DFT results

crystal & system & functional & remark & result \\
\hline
antiparallel bilayer of CdI2-type ZnBr2 on PtSe2 midway between AbC AcB and AbC BaC stacking & bottom-up stacking notation, uppercase anions, strained into a commensurate 1×1 cell & optB86b-vdW & not checked against measurements & electrostatic potential difference (vacuum above minus vacuum below) 174.3 mV \\
a bilayer of GaSe-type GaInS2 (S-In-Ga-S from the bottom) on SnSe2 in AbC CaaC stacking & sites lettered from the bottom, anions in capitals, strained to a common lattice & HSE06-D3(BJ) on r2SCAN+rVV10 geometries & not checked against measurements & electrostatic potential difference (vacuum above minus vacuum below) 365.3 mV \\
monolayer ZrSSe on monolayer HfSe₂, S-Zr-Se from the bottom, in AbC BcA stacking & bottom-up stacking notation, uppercase anions, strained into a commensurate 1×1 cell & optB86b-vdW & not checked against measurements & electrostatic potential difference (vacuum above minus vacuum below) -92.7 mV; rigid-layer shear (C) mode frequency 9.6 cm^-1; interlayer breathing frequency ωLB in the rigid-layer model 29.9 cm^-1 \\